1. trimolybdenum silicide (space group Pm-3n), V_Si–He complex, 2 Mo and 4 Si around He, after a single Mo atom has migrated from its regular site to one normally occupied by Si: r²SCAN QTAIM atomic charge q(He) -0.10 e, QTAIM atomic basin volume of He 4.9 Å³
2. thermal atomic layer deposition of CoSi2 from Co(CH2CHCH2)(CO)3 followed by SiH3CH3 on the Si-terminated CoSi2(111) surface, doses: 10 Pa for 2 s then 100 Pa for 10 s, with 5 s purges: a mean-field microkinetic model on r2SCAN+rVV10//rev-vdW-DF2 (worse than guessing on published processes) (remark: this model missed its lab check; growth from the precursor alone may be false; the model has no sink for the precursor's carbon, so any that stays limits growth; unlimited, CVD-like growth from an endless supply of gas, off the film's composition, with solid C favoured) net growth per cycle (GPC) of Co at 300 °C 2.7 atoms/nm², net growth per cycle (GPC) of Si at 300 °C 0.17 atoms/nm²